Calculations on Pb4CGe3 (space group P-4m2) (+3% biaxial strain in the (001) plane, other dimensions held) with DFT (PBEsol) yield a theoretical band-gap energy of 0.0 eV.
With r2SCAN meta-GGA, we obtain for Ge₂BiInTe₅ (space group Cm) a lowest zone-center optical phonon frequency (negative if imaginary) of -57.12 cm⁻¹.